First-principles data

According to PBEsol+D3(BJ), BaHN [No. 107] has a calculated minimum direct energy gap of 1.601 eV.

According to WC, Zn2CdBeS4 [No. 160] has a calculated minimum direct energy gap of 1.576 eV.

According to HSE12s+SOC, RuPtO4 [Cmmm] (at 6 GPa) (remark: doubtful) has a calculated minimum direct energy gap of 1.710 eV.

At the DFT-PBEsol level, Ba4SSe3 [Cmmm] (+2.4% biaxial strain in the (100) plane, other dimensions held) shows a calculated minimum direct energy gap of 1.915 eV.

According to DFT (r2SCAN), PNbO4 [Cmcm] has a calculated minimum direct energy gap of 2.587 eV.

According to hybrid DFT (HSE06), Ga2Zn2O5 [No. 160] (-3% biaxial strain in the (10-10) plane) has a calculated minimum direct energy gap of 3.121 eV, an E_strained − E_unstrained of 14.53 meV/atom and a mean in-plane normal stress in the tension-positive convention of -7.088 GPa.

According to hybrid DFT (HSE06), Zn2STe [P-4m2] (+0.8% uniaxial strain along [001]) has a calculated minimum direct energy gap of 1.915 eV.

According to evGW@r2SCAN, BaAg2SnS4 [I222] (-1.2% uniaxial strain along [010]) has a calculated minimum direct energy gap of 2.555 eV.

According to DFT-PBEsol, InAl2B2N5 [Imm2] (-1.5% uniaxial strain along [001]) has a calculated minimum direct energy gap of 2.270 eV.

According to LAK, Rb2HfCl6 [P-3m1] has a calculated minimum direct energy gap of 4.726 eV.

According to hybrid DFT (HSE06), SO3 [No. 182] has a calculated minimum direct energy gap of 0.903 eV.

At the hybrid DFT (HSE06) level, BiMgRbBr6 [No. 149] shows a calculated minimum direct energy gap of 4.418 eV.